rev-vdW-DF2 gives the reaction SiH₃CH₃* → SiH₂CH₃* + H* on Ni-terminated δ-Ni₂Si(100) (axes b < a < c) precovered with 5.7 Cl per nm² (1.05 nm² surface supercell) (remark: this method missed its lab check on clean surfaces' barriers; the saddle is mainly another motion than the bond's breaking) a barrier height from the adsorbed reactant to the transition state of 0.37 eV, an E_TS − E(gas-phase reactant) of -1.11 eV and a transition-state destabilization relative to the clean surface, both energies referenced to the gas (positive = less stable) of 0.50 eV.